DFT results

formula  space group  case  method  remark  result  measured
MgGaAs  C2, no. 5  -  r2SCAN meta-GGA  -  volume 22.4 Å³ per atom  -
Ca4Pt3  R-3m, no. 166  neutral Pt self-interstitial (Pt(i)), 28-atom cell, Pt-rich  HSE06 hybrid DFT  doubtful: it includes the strain energy of another functional's geometry  formation energy -1.11 eV  -
La3Sb2S  P-3m1, no. 164  (10-10)-oriented surface, 11.5 Å film  r2SCAN meta-GGA  -  density of states within about 0.2 eV of the Fermi level 0.476 states/eV per atom  -
In3AlAs4  P3m1, no. 156  (11-20)-oriented surface, 4.2 Å film  HSE06 hybrid DFT  -  calculated band gap 2.55 eV  -
Y2CuTe  Cmcm, no. 63  (110)-oriented surface, 7.9 Å film  GGA-PBEsol  -  calculated band gap 0.00 eV  -
Sc2Ge2Se5  Cm, no. 8  neutral Se vacancy defect (Vac(Se)) (site 1 of 5), 36-atom cell  evGW0@r2SCAN  doubtful  calculated widest gap near the Fermi level 0.825 eV; calculated gap between filled and empty levels 0.825 eV  -
MgPdGa  P-62m, no. 189  (10-10)-oriented surface, 8.5 Å film  r2SCAN+SOC  -  work function 4.25 eV  -
LaYCu2O4  P-3m1  (11-20) surface, 7.3 Å film  r2SCAN meta-GGA  -  ionization potential 3.84 eV  -
LiHSe  Ama2, no. 40  -  AFQMC  -  cohesive energy 2.971 eV/atom  -
Ni2GeO4  Fd-3m  Rh substituting for Ge, 1 in 4  GGA-PBEsol  doubtful  calculated gap between filled and empty levels 0.000 eV  -
Ni6In2C  P4/mmm  neutral Ni vacancy (13-fold site), 36-atom cell  MS1  -  density of states within about 0.4 eV of the Fermi level 0.637 states/eV per atom  -
Au3In5Sn  Imm2, no. 44  -  MACE-MPA-0 (machine-learned potential)  -  volume 25.2 Å³ per atom  -
SnS2  R-3m, no. 166  substitutional Ir on the Sn site (Ir(Sn)) (site 1 of 2), 1 in 12  vdW-DF2  -  net spin moment of the cell 1 μB; largest spin moment on one atom 0.286 μB  -
Mo2CrS2Se4  P3m1, no. 156  -  r2SCAN+rVV10  not the ground state; doubtful  lattice constant a 3.224 Å; lattice constant c 19.72 Å  -
UPt  R-3m, no. 166  (11-20)-oriented surface, 8.5 Å film  PBEsol+SOC  doubtful  calculated band gap 0.00 eV  bulk UPt (phase not stated): band gap 0 eV (a metal, no gap)
CoPS  Pmn21  neutral S-on-P antisite, 24-atom cell, from the pure elements  MACE-MPA-0 (machine-learned potential)  -  formation energy 0.71 eV  -
Li3LaAs2  -  (10-10) film, about 11 Å thick, with Cu for the outermost Li  MS-PBEl  -  ionization potential 4.76 eV  -
InVO4-I  -  substitutional Sb on the In site (Sb(In)) (site 1 of 2), 1 in 4  DD-r2SCANH  -  calculated widest gap near the Fermi level 4.304 eV; calculated gap between filled and empty levels 4.304 eV  -
MgBe2Hg9S6Te6  Cm  -  HSE12+SOC  -  energy of mixing from BeHg3S2Te2 and MgHg3S2Te2 in the R3m structure -6.161 meV/atom  -
CoPd  -  (0001) film, about 8 Å thick ({111} on the underlying cubic axes), with Ru for the outermost Pd  HSE06 hybrid DFT  -  net magnetic moment 1.76 μB per atom  -
SrMg3C8  Cm, no. 8  -  DFT-LDA  doubtful: it includes the strain energy of another functional's geometry  energy of mixing from MgC2 and SrC2 in the C2/m structure 62.61 meV/atom  -
ZrSnSe4  Imm2  sheet, 1 layer  vdW-DF-cx  doubtful: it includes the strain energy of another functional's geometry  formation energy -0.78 eV per atom  -
Ag2ZnSiS4  Pc, no. 7  substitutional Hg on the Zn site (Hg(Zn)), 1 in 4  HSE06 hybrid DFT  doubtful: it includes the strain energy of another functional's geometry  substitution energy 1.49 eV  -
BaSrPt2Ga2  P-3m1, no. 164  (11-20)-oriented surface, 10.9 Å film  r2SCAN+SOC  -  calculated band gap 0.00 eV  -